DFT results

Q: What does GGA-PBE give for the Sc2In2AlN5 (010) surface (#44) (9.2 Å thin film)?
A: The ionization potential is 4.17 eV.

Q: What does MACE-MPA-0+D3(BJ) (machine-learned potential) give for Ga3AsN2 (Cmc21)?
A: The E_form is -0.29 eV atom⁻¹.

Q: What does GGA-PBE give for Ti4Ni4SnGeSi2 (#6)?
A: The average volume per atom is 14.4 Å³ per atom.

Task: estimate the GGA-PBE result for the Hf2S (10-10) surface (#194) (11.7 Å thin film).
Answer: γ_surf 2.04 J/m²